Computed values

- MnFe3Si4 in R3, (02-21) surface: DFT-r2SCAN surface energy 2.05 J/m²
- monoclinic lithium chlorosulfonate (LiSO3Cl) in C2/m, (112)-oriented surface: DFT-r2SCAN surface energy 0.08 J/m²
- orthorhombic intermetallic TiVW2 in Immm, (001)-oriented surface: DFT-r2SCAN surface energy 2.77 J/m²
- orthorhombic Pd4GeSb in Pnma, (011)-oriented surface: DFT-r2SCAN surface energy 1.03 J/m²
- hexagonal scandium iron silicide (ScFe3Si2) in P6/mmm, (30-31)-oriented surface: DFT-r2SCAN surface energy 2.16 J/m²
- tetragonal erbium manganese silicide (ErMn2Si2) in I4/mmm, (103)-oriented surface: DFT-r2SCAN surface energy 1.61 J/m²
- Cs2Te3 in Pnma, (001) surface: DFT-r2SCAN surface energy 0.14 J/m²
- β-silver(I) molybdate, (310)-oriented surface: DFT-r2SCAN surface energy 0.47 J/m²
- SrMnAsF in P4/nmm, (102) surface: DFT-r2SCAN surface energy 0.68 J/m²
- tetragonal copper beryllium gallium selenide (CuBe2GaSe4) in I-4, (101)-oriented surface: DFT-r2SCAN surface energy 0.73 J/m²
- monoclinic indium zirconium sulfide (InZr2S4) in P2/m, (001)-oriented surface: DFT-r2SCAN surface energy 0.06 J/m²
- hexagonal intermetallic HfZr2 in P6/mmm, (30-31)-oriented surface: DFT-r2SCAN surface energy 2.06 J/m²
- rhombohedral scandium(III) hydroxide (Sc(OH)3) in R-3, (40-41)-oriented surface: DFT-r2SCAN surface energy 0.95 J/m²
- zincblende gallium(III) phosphide in F-43m, (110)-oriented surface: r²SCAN+rVV10 surface energy 1.06 J/m² [measured: surface energy 1.9 J/m² (zinc-blende, (110) face)]
- orthorhombic hafnium tantalum arsenide (HfTaAs) in Pnma, (210)-oriented surface: DFT-r2SCAN surface energy 1.78 J/m²
- rhombohedral lithium strontium zinc silicide (Li2SrZn2Si2) in R-3m, (0001)-oriented surface: DFT-r2SCAN surface energy 0.42 J/m²
- Nb5GaC2 in Immm, (010) surface: DFT-r2SCAN surface energy 2.32 J/m²
- orthorhombic magnesium hydroxyfluoride (Mg(OH)F) in Pnma, (101)-oriented surface: r²SCAN+rVV10 surface energy 0.72 J/m²
- rhombohedral gallium sulfide (Ga3S) in R-3m, (10-14)-oriented surface: r²SCAN+rVV10 surface energy 0.55 J/m²
- 1T-titanium ditelluride in P-3m1, (0001)-oriented surface: r²SCAN+rVV10 surface energy 0.19 J/m²
- cubic intermetallic Ti2NbSn in Fm-3m, (111)-oriented surface: DFT-r2SCAN surface energy 2.01 J/m²
- rhombohedral cadmium indium sulfide (Cd3In2S6) in R3, (02-21)-oriented surface: r²SCAN+rVV10 surface energy 0.57 J/m²
- Tb5AsSe5 in C2/m, (010) surface: DFT-r2SCAN surface energy 0.55 J/m²
- ullmannite-type IrSbSe in P213, (110) surface: r²SCAN+rVV10 surface energy 1.80 J/m²